Simulation summary

TaSi3C4 [P3m1] (+1.6% uniaxial strain along [0001], other dimensions held) was studied in r2SCAN, where its mean density of states in a window of roughly ±0.2 eV centred on EF equals 0.304 states/eV per atom. Sr2ZrRuO6 [C2/m] (-2.4% uniaxial strain along [001], other dimensions held) was studied in WC, where its mean density of states in a window of roughly ±0.2 eV centred on EF equals 0.264 states/eV per atom, its spin polarization ratio near the Fermi energy equals -93.80 % and its largest on-site spin moment equals 1.310 μB. A sheet of NbWS4 (-1.5% biaxial strain in its plane) was studied in PBE, where its mean density of states in a window of roughly ±0.2 eV centred on EF equals 0.483 states/eV per atom, its E(ε) − E(0) equals 6.894 meV/atom and its average in-plane stress (tensile positive) equals -2.446 N/m. Cr2VWMn4 [R-3m] was studied in PBEsol, where its mean density of states in a window of roughly ±0.2 eV centred on EF equals 1.314 states/eV per atom.